Computed values

crystal  space group  functional  average atomic basin volume of europium from Bader analysis [Å³]  average atomic basin volume of tin from Bader analysis [Å³]  average atomic basin volume of silicon from Bader analysis [Å³]  average atomic basin volume of oxygen from Bader analysis [Å³]
EuSnSi₃O₉  P6̄c2, No. 188  r2SCAN  21.1  9.6  2.8  16.2